Compound, Space group, System, Theory, Remark, Lowest thermodynamically stable charge state [e]
Al7BN8, "Cm, monoclinic", "In_{B} defect, an ordered alloy", DD-RSH-CAM, a charge may not be stable; the carriers may be the host's own; a further charge may be stable, -4
Ge4Se3S, P-1, "Ti on Ge's site, an ordered alloy, on the 2i site with 1 S + 2 Se neighbours at a mean 2.53 Å", HSE06, a charge may not be stable; a further charge may be stable; this method missed its lab check, -2
cubic ZnS, -, Mo_{Zn} defect, r2SCAN with HSE06 band edges, a further charge may be stable; a charge may not be stable, -2
tellurantimony (Sb2Te3), -, Pd_{Sb} defect, HSE06, a charge may not be stable; a lower state may be missing; a further charge may be stable; this method missed its lab check, -3
YAl3N4, Cm, "Ba on Al's site, an ordered alloy, on the 2a site with 4 N neighbours at a mean 1.96 Å", HSE06, a further charge may be stable; not checked against measurements, -1
ordered Mg0.75Cd0.25Te, "P-43m, cubic", "Ir_{Cd} defect, an ordered alloy", r2SCAN+rVV10 with HSE06 band edges, -, -1
rhombohedral YOF, R-3m, Pt on Y's site, r2SCAN with HSE06 band edges, a further charge may be stable, -3
cubic SrTiO3, Pm-3m, Ce on Ti's site, HSE06, not checked against measurements, 0.00
Y3Al5O12 garnet, -, Au_{i} defect, r2SCAN with HSE06 band edges, a lower state may be missing; a further charge may be stable, -1
ordered In0.25Al0.75As, "P-43m, cubic", "Cr_{In} defect, an ordered alloy", r2SCAN with HSE06 band edges, a charge may not be stable; this method missed its lab check, -2
ordered Ga0.5Al0.5Sb, "P-4m2, tetragonal", "Pt_{Ga} defect, an ordered alloy", HSE06, a charge may not be stable, -2
ordered AlSb0.125As0.875, "F-43m, cubic", "Mg_{i} defect, an ordered alloy", HSE06, a lower state may be missing; the guest may have taken a host atom's site; this method missed its lab check, 0.00
hexagonal La2O3, "P-3m1, trigonal", Fe_{La} defect, HSE06, a further charge may be stable; a charge may not be stable; this method missed its lab check, -3
Pb2ZrTiO6, R3m, Fe on Zr's site, DD-RSH-CAM, the carriers may be the host's own; a charge may not be stable; this method missed its lab check, -4
ordered Ga0.125Al0.875N, "Cm, monoclinic", "Re_{Al} defect, an ordered alloy, on the 4b site with 4 N neighbours at a mean 1.89 Å", r2SCAN with HSE06 band edges, -, -2
2H-MoSe2, -, Ca_{Mo} defect, HSE06, a charge may not be stable; a further charge may be stable, -2